When the etch step (*N)2(*NH)Si(NH2) + HF(g) + H2O(g) → (*N)2SiF(NH2)···*NH2 + H2O(g) (HF adding across the Si-N back bond (to *NH), with H2O as the proton's relay) on β-Si3N4 (0001) slab with 6.0 surface NH2 and 6.0 surface NH per square nanometer (1.50 nm² surface cell) is calculated with RPBE//r2SCAN+rVV10 (remark: r2SCAN+rVV10 missed its lab check on barriers; a lower path may exist), the energy barrier from the adsorbed state is 1.51 eV, the ΔE_TS (relative to the separated reactants) is 0.83 eV and the E_TS − E_intermediate for the reverse step is 0.65 eV.

We ran HSE06 on r2SCAN+rVV10 geometries on Ca-doped polar orthorhombic (Pca2_1) ZrO2 with Ca on 3.12% of cation sites, compensating vacancies on 1.56% and uncompensated vacancies on 3.12% of the O sites (zero external stress, single Zr31CaO61 SQS cell, concerted ferroelectric switching via tetragonal geometry) (remark: not checked against measurements) and found that its energy barrier for polarization reversal is 33.1 meV per formula unit.

When Sb on Ta's site in amorphous Ta50N32O18 (mean over sites) is calculated with PBEsol on r2SCAN geometries (remark: not checked against measurements; a learned potential made the glass; other atoms move most in some hops; only 2 sites gave a value; sites were chosen for an easy hop of the host's atom), the vacancy exchange barrier with a neighboring Ta vacancy is 1.29 eV.

We ran HISS on As on Si's site near the interface of SiO2 on Si0.75Ge0.25(001) strained to Si (3.5 Å into the Si0.75Ge0.25 from interface 1) (remark: one site in one model; shallow levels aren't counted) and found that its stable charge state q for E_F anywhere in the Si0.75Ge0.25 band gap is 1 e.

We ran r2SCAN+rVV10//rev-vdW-DF2 on the reaction SiH3Cl* → SiH3* + Cl* on Si-terminated IrSi(011) (axes b < a < c) precovered with 5.1 F per nm² (1.57 nm² cell) (remark: not checked against measurements; it may split as it lands) and found that its reaction energy with each species adsorbed separately is -0.97 eV.

We ran LAK on r2SCAN geometries on an O atom (bonded to 2 Ga and 1 Zn; 3.53 Å from the defect) at an O vacancy holding one H (charge -1; as H on metal; the missing O was bonded to 2 Ga and 1 Zn; nearest metals Ga at 1.6 Å, Ga at 1.6 Å, Zn at 2.3 Å, Ga at 2.9 Å and Ga at 3.1 Å) in a-Ga-Zn-O (cation ratio Ga:Zn = 5:1) (remark: such values missed their lab check; a learned potential made the glass; metals trap two of the electrons; the sign means little, as η is near 1) and found that its NQCC C_Q for ¹⁷O is 4.53 MHz.

We ran rev-vdW-DF2 on the Zn_6 cluster on α-cristobalite SiO2(101) (2.4 OSiMe3/nm², 2.4 OH/nm²) (lowest-lying isomer found, unreacted with the support) (remark: the same calculation in r2SCAN+rVV10 missed its lab check; may include a change of the surface itself; an atom lies within the surface) and found that its energy per metal atom referenced to the bulk phase of the metal is 0.83 eV, its average energy per atom needed to remove all atoms of the cluster from the surface to vacuum as free atoms is 0.27 eV, its fragmentation energy into adsorbed clusters of 4 and 2 atoms is 0.37 eV and its fragmentation energy into adsorbed clusters of 3 and 3 atoms is 0.47 eV.

We ran ωB97X-D3(BJ) on the reactant complex of the gas-phase reaction MoO2(acac)2 + SiH(NH2)3 → MoH(O)(OSi(NH2)3)(acac)2 (singlet; second reactant: a molecular model of a hydride on nitride; surface modeled: silicon nitride; acac: acetylacetonate) and found that its S − ΣS(free reactants) at 298 K, 1 bar is -178.9 J/(mol K) and its Σq_Hirshfeld (atoms of reactant 1) is 0.06 e.

We ran r2SCAN+rVV10 on a bilayer of PtSSe (S-Pt-Se from the bottom) on PtSSe (Se-Pt-S from the bottom) with its upper layer shifted 1/6 of the cell's long diagonal from AcB BaC stacking (sites lettered from the bottom, anions in capitals, AcB CbA is at 1/3) (remark: not checked against measurements) and found that its stacking energy relative to AcB CbA is 54.25 meV per unit cell and its interlayer spacing d (between the facing atomic planes) is 3.372 Å.

We ran DD-PBE0 on H_O (one H in an O vacancy) in amorphous In2O3, modelled in 150-atom cells (remark: a learned potential made the glass; not checked against measurements; leaves out sites that trap nothing; some of its traps are shallow in r2SCAN, and may ionise in a larger cell) and found that its standard deviation among sites of the thermodynamic charge transition level (+1/-1) is 0.49 eV and its standard deviation among sites of the charge-state transition level (+1/-1), after any energetically downhill hop in either charge state is 0.39 eV.

When a loss peak (mostly the O-H stretch of hydrogen-bonded OH bonded to two Al; the lower in wavenumber of 2 such) in the infrared difference spectrum (after less before, reacting groups only, field normal to the surface, 20 cm-1 line width) of the step O-SiMe3* + ZnEt2 → O-ZnEt* + SiMe3Et (earlier: SiMe3(NMe2) binds at O-H and loses NMe2 as HNMe2) on OH-terminated α-Al2O3(0001) with 15.3 bridging OH nm⁻² (cell area 1.4 nm²) is calculated with r2SCAN+rVV10 (remark: such values missed their lab check in r2SCAN+rVV10; the product may have lower forms), the harmonic frequency is 3590 1/cm.

We ran DFT-r2SCAN on an O atom (bonded to 1 Ga and 3 Zn; 3.80 Å from the defect) at an O vacancy (charge +2; the missing O was bonded to 2 In and 2 Zn; nearest metals Zn at 2.1 Å, In at 2.2 Å, In at 2.3 Å, Zn at 2.4 Å and Zn at 3.2 Å) in amorphous In-Ga-Zn oxide (In:Ga:Zn = 5:1:6) (remark: such values missed their lab check; a learned potential made the glass) and found that its NQCC C_Q for ¹⁷O is -3.37 MHz and its electric-field-gradient (EFG) asymmetry η is 0.77.

When MoO2Br2 on the (321) surface of molybdenum precovered with 7.2 CO species per nm² (surface cell area 1.11 nm²) is calculated with RPBE//rev-vdW-DF2 (remark: the same calculation in rev-vdW-DF2 missed its lab check on clean surfaces; the layer rearranges into a higher form than its reference, and a lower one may exist; it may split as it lands; an adsorbed state may be short-lived), the adsorption energy penalty vs. the clean surface (positive = weaker binding) is 1.96 eV.

We ran PBE0-D3(BJ)/SMD//B3LYP-D4 on the aqueous cleavage of the Si-O bond of Si(OSiH3)(OH)2-OH (a cluster model of SiO2) by two HF (3 further explicit waters, etchant at 1 mol/L, its parts already together, associative path) (remark: this method missed its lab check) and found that its effective activation Gibbs energy at 25 °C (maximum rise above the lowest preceding minimum, reactants included) is 60.9 kJ/mol and its log10 of the per-bond transition state theory rate in s⁻¹ at 25 °C with 1 M preformed etchant complex is 2.1.

We ran ωB97M-V/C-PCM//B3LYP-D4 on the Si(SiH3)(OH)2-H + H2O2 + NH3 reaction in water oxidizing the Si-H bond (silicon cluster model) (3 more explicit waters, c(etchant) = 1 mol/L, etchant preassembled, oxidation in multiple steps) (remark: this method missed its lab check) and found that its effective activation Gibbs energy at 25 °C (maximum rise above the lowest preceding minimum, reactants included) is 79.7 kJ/mol and its log10 of the per-bond transition state theory rate in s⁻¹ at 25 °C with 1 M preformed etchant complex is -1.2.

We ran DFT-PBEsol on Ag/Ru(0001) (single adatom, B step, triangular microfacet) and found that its energy change on moving from the terrace to the foot of the step is -0.450 eV.

When a Cl atom (bonded to 3 Ir of the surface) of reacted MoOCl4 (split into Cl3MoO (on Ir and O) and Cl (on Ir)) on Ir(111), with a quarter layer of O in fcc hollows (2×2) (coverage 0.98 per nm²) is calculated with r2SCAN on r2SCAN+rVV10 geometries (remark: other products may be lower), the initial-state Bader charge of Cl (no core hole) is -0.33 e, the Bader charge of Cl with the core hole (hole charge included) is 0.03 e and the Bader electrons gained by the adsorbate upon core-hole creation (overestimates the charge transfer) is 0.70.

We ran r2SCAN+rVV10 on the band of the bend of OH bonded to In and Zn (the higher in wavenumber of 2 such; one mode per cell) at the reacting site before the step O-H* + O-SiH2(NEt2)* → (O)2SiH2* + HNEt2 (earlier: SiH2(NEt2)2 binds at O-H and loses NEt2 as HNEt2) on InGaZnO4 (amorphous, surface OH: 6.9 nm⁻²) (cell area 1.2 nm²) (remark: such values missed their lab check in r2SCAN+rVV10; one small patch, and a learned potential made the glass) and found that its harmonic frequency is 880 1/cm and its harmonic frequency of the deuterated isotopologue (D replacing H) is 647 1/cm.

We ran ωB97M-V//ωB97X-D3(BJ) on gaseous Cr(CO)4(PH3) (name: tetracarbonyl(phosphine)chromium) and found that its energy change of the anion on relaxation from the neutral geometry is -0.20 eV.

When an ordered monolayer of the alkyne C6H10 (R-C≡CH → RCC* + ½ H2, R = butyl) on pristine Ta(110) (grafting density 4.35 molecules/nm², 1 per simulation cell) is calculated with optB88-vdW on rev-vdW-DF2 geometries (remark: this kind of calculation missed its lab check; such changes were mostly too negative; noisy by about 0.05 eV), the work function change upon coating is -0.93 eV.

We ran PW6B95-D3(BJ)//ωB97X-D3(BJ) on the gas-phase protolysis Mo(CH2CHCH2)Cp(CO)2 + HN(CH3)2 → Mo(N(CH3)2)Cp(CO)2 + CH3CHCH2 (remark: the same calculation in ωB97M-V missed its lab check on activation energies) and found that its activation enthalpy at 298 K relative to the separated reactants on the singlet surface is 105.9 kJ/mol.

We ran r2SCAN on HSE06 geometries on the lanthanum–fluorine complex (La_{Zr}–F_{O}) in ZrHfO4 (Pc) (polar orthorhombic phase, Hf and Zr in alternate (001) planes, charge +1, spin 1/2, on the O site with 2 Hf and 1 Zr at a mean 2.11 Å, about C1 symmetry, nucleus: Zr with 7 O at 2.02 to 2.29 Å, 2.12 Å from the atom with the most spin) (remark: a lower, rearranged state exists; the isotropic part lacks core polarization; in a test radical the isotropic part was over 25% off the all-electron value) and found that its axial hyperfine parameter b of ⁹¹Zr (defined by A∥ = a + 2b) is -0.84 MHz.

We ran optB86b-vdW on a 4-layer stack of GaS in AbbA CaaC AbbA BaaB stacking (sites lettered from the bottom, anions in capitals) (remark: not checked against measurements; this method probably binds layers somewhat too strongly) and found that its interlayer binding energy E_b per interface is 19.23 meV/Å².

When an isolated Zn adatom at a close-packed step edge of W(110) is calculated with transition-state theory on PBEsol with r2SCAN+rVV10's prefactor (remark: the same calculation in r2SCAN+rVV10 missed its lab check on barriers), the hop frequency per pathway along the bottom of the step at 25 °C is 3.1e+06 s⁻¹, the hop frequency per pathway along the bottom of the step at 100 °C is 4.9e+07 s⁻¹, the hop frequency per pathway along the bottom of the step at 250 °C is 1.1e+09 s⁻¹ and the hop frequency per pathway along the bottom of the step at 400 °C is 6.4e+09 s⁻¹.